Simulation summary

At the BLYP level, ScInAl2N4 (C2/m) (remark: doubtful: it includes the strain energy of another functional's geometry) shows an energy of formation of -1.05 eV per atom.

According to PBEsol, LaY4Au (P4/mmm) has an energy of formation of -0.26 eV per atom.

According to optB88-vdW, Nb2AuC (R-3m) has an energy of formation of -0.49 eV per atom.

At the r2SCAN level, Al4P3As (R-3m) shows an energy of formation of -0.35 eV per atom.

At the LDA level, Ag2CaPbBr6 (R3) (remark: doubtful: it includes the strain energy of another functional's geometry) shows an energy of formation of -1.18 eV per atom.

At the r2SCAN level, Pd2Ag2Al (I4/mmm) shows an energy of formation of -0.50 eV per atom.

According to r2SCAN, Sc6YGaO12 (R-3) has an energy of formation of -3.61 eV per atom.

At the PET-OMAD-S (machine-learned potential) level, SrAgSi3 (I4mm) shows an energy of formation of -0.27 eV per atom.

At the PET-OMat-S (machine-learned potential) level, CaYZn2Ga4 (Amm2) shows an energy of formation of -0.43 eV per atom.

At the HSE06 level, Cu2ZrSeS2 (Cm) shows an energy of formation of -1.01 eV per atom.

At the rev-vdW-DF2 level, Ag2CuAsSe4 (I-4) (remark: doubtful: it includes the strain energy of another functional's geometry) shows an energy of formation of -0.04 eV per atom.

At the PET-MAD-S 1.6 (machine-learned potential) level, NbZr2C (Cmcm) shows an energy of formation of -0.22 eV per atom.